Calculated properties

[DFT-r2SCAN] baddeleyite-type hafnium dioxide, oxygen-site nitrogen adjacent to lithium at an interstitial site (N_{O}–Li_{i}), charge 0, on the O site with 4 Hf at 2.14 to 2.25 Å, atom: Hf with 6 O at 2.10 to 2.28 Å, 1 N at 2.14 Å and 1 Li at 2.40 Å, 2.1 Å from the defect: ground-state Bader charge of Hf = 2.56 e, Hf Bader charge variation ΔQ with respect to the perfect lattice = -0.09 e